Calculated properties

Within r²SCAN+rVV10, the reaction RuCpEt(CO)2 → RuC9H10O2* (in which the surface's Si-N bond parts; RuCpEt(CO)2 = dicarbonyl(cyclopentadienyl)(ethyl)ruthenium) at a full inhibitor layer of acetylacetone (enol) (bound by Hacac + NH2* → C5H7O2* + NH3; 3.4 per nm²), less one molecule per cell, on a-Si3N4 with 4.3 NH2/nm² and 4.3 NH/nm² (slab cell with a surface area of 1.16 nm²) (remark: one patch of a glass that a learned potential made; the slab has a lower form) is found to have a reacting O-Si distance at the transition state of 1.73 Å, a reacting C-N distance at the transition state of 1.34 Å and a reacting Si-N distance at the transition state of 2.39 Å.